compound	symmetry	method	volume [Å³/atom]
Ca1 Cu1 Pt1 Si2	I-4m2	rVV10	17.4